Calculated properties

Formula & Symmetry & Case & Method & Result & experiment \\
\hline
BiSc$_3$Te$_6$ (bismuth scandium telluride) & P4/mmm & - & r²SCAN+rVV10 & volume per atom 29 A^3/atom & - \\
Cu2O3 & R-3c & - & r²SCAN & total magnetic moment per atom 0.0 μ_B/atom & - \\
RuV$_2$O$_6$ (ruthenium vanadium oxide) & P-1 & - & r²SCAN+U & largest local moment 0.87 μB; absolute spin polarisation at the Fermi level 15 % & - \\
Mg$_3$NiTi$_5$N$_9$ (magnesium nickel titanium nitride) & C2/m & (401)-oriented surface & r²SCAN & surface energy σ 1.3 J m⁻² & - \\
TiGeNbTe$_4$ & Cm & - & r²SCAN+rVV10 & largest local moment 0.97 μB; spontaneous magnetization 0.07 T; absolute spin polarisation at the Fermi level 30 %; E(lowest non-FM order) − E(FM) 388 meV per magnetic atom & - \\
Fe2Co5Ga & P4/mmm & - & r²SCAN & volume per atom 11 A^3/atom & - \\
Ba$_2$GaSe$_3$ (barium gallium selenide) & P2$_1$ & - & r²SCAN+rVV10 & volume per atom 31 A^3/atom & - \\
Nb$_{12}$MnIr$_3$ intermetallic & Fm-3 & - & r²SCAN & B$_0$ 210 GPa & - \\
Ag$_3$NSeO$_3$ & R3c & - & DD-r²SCANH with spin-orbit coupling & minimum direct energy gap less the fundamental gap with the dielectric-dependent hybrid DD-r²SCANH 0.13 eV & - \\
Tc$_4$WTaZr$_4$C$_5$ (100) surface & Pma2 & - & GGA-PBEsol & surface energy σ 2.1 J m⁻² & - \\
Pb$_2$ZrO$_5$ (lead zirconium oxide) & P2$_1$/c & - & r²SCAN+rVV10 & calculated bandgap 1.8 eV & - \\
Bi$_2$Cu$_2$O$_5$ (bismuth copper oxide) & Pna2$_1$ & - & r²SCAN+rVV10 & calculated density 8.16 g/cc; energy relative to competing phases 91 meV/atom; cohesion energy 4.10 eV/atom & - \\
NiInC (nickel indium carbide) & I4/mmm & - & r²SCAN & enthalpy of formation 0.3 eV/atom & - \\
Ni$_2$HfZrS$_6$ (nickel hafnium zirconium sulfide) & P3m1 & - & r²SCAN+rVV10 & largest local moment 1.06 μB; spontaneous magnetization 0.03 T; absolute spin polarisation at the Fermi level 7 % & - \\
AgFeS$_2$ (silver iron sulfide) & I-42d & - & r²SCAN & total magnetic moment per atom 0.0 μ_B/atom & - \\
BaCu2O3 & I41/amd & - & HSE & total magnetic moment per atom 0.0 μ_B/atom & - \\
AcAgCdSb2 & P3m1 & - & r²SCAN+rVV10 & volume per atom 30 A^3/atom & - \\
MoCrGe4 & F222 & double counting: fixed, bands: pbesol, kelvin: 600 & PBEsol+DMFT at 600 K with a fixed double counting, paramagnetic & DMFT bandgap E$_g$ in the PM phase 0.0 eV; DFT+DMFT mass enhancement factor 1.32; γ per formula unit (DMFT) 4.7 mJ/(mol K²); largest long-lived local moment of the paramagnet along a single axis from dynamical mean-field theory 0.38 μB; largest equal-time local moment ⟨m_z²⟩^(1/2) from dynamical mean-field theory (DMFT) 2.09 μB & - \\
La$_2$PdIrO$_6$ (lanthanum palladium iridium oxide) & C2/c & - & r²SCAN & calculated density 8.27 g/cc; energy relative to competing phases 126 meV/atom; cohesion energy 5.79 eV/atom & - \\
MoF6 & Pnma & no spin & r²SCAN+U+rVV10 & enthalpy of formation -2.6 eV/atom & - \\
K$_3$BaY$_3$Te$_7$ (potassium barium yttrium telluride) & P3m1 & - & r²SCAN & B$_0$ 29 GPa & - \\
Li$_7$Mn$_9$Rh$_7$O$_{32}$ (lithium manganese rhodium oxide) & R3m & - & r²SCAN+U & calculated bandgap 0.8 eV & - \\
V7Tc7Ni3Al4B14 & Amm2 & - & HSE & calculated bandgap 0.0 eV & - \\
Zn3Au10F8 & P2/m & no spin & r²SCAN & enthalpy of formation -1.2 eV/atom & - \\
Ba2OTe & P4/nmm & - & the RPA on formation and cohesion (on r²SCAN's orbitals) & random-phase-approximation (RPA) formation energy -2.49 eV/atom; RPA cohesive energy 4.55 eV/atom & - \\
FeO (iron oxide) & C2/c & - & r²SCAN+U & modulus of rigidity (G) 51 GPa; elastic modulus (E) 137 GPa & FeO (cubic, Fm-3m): shear modulus 46.8 GPa (single crystal, isotropic average, zero-pressure intercept of linear fit below 4.7 GPa, GHz ultrasonic interferometry) \\
BaSrAu$_2$As$_2$ (barium strontium gold arsenide) & Pnnm & - & r²SCAN+rVV10 & calculated bandgap 0.0 eV & - \\
WAsO4 & Pmc21 & - & r²SCAN+rVV10 & total magnetic moment per atom 0.0 μ_B/atom & - \\
TaNiB (tantalum nickel boride) & Cmcm & - & r²SCAN & modulus of rigidity (G) 164.6 GPa; elastic modulus (E) 411 GPa & - \\
HfCuSi (hafnium copper silicide) & Pnma & (101)-oriented surface & r²SCAN & surface energy σ 2.1 J m⁻² & - \\
Hf$_2$NiGeTe$_5$ & R3m & - & r²SCAN+rVV10 & enthalpy of formation -0.7 eV/atom & - \\
NiFe$_2$O$_4$ (nickel iron oxide) & Ima2 & - & r²SCAN+U & E(lowest non-FM order) − E(FM) -183 meV per magnetic atom & - \\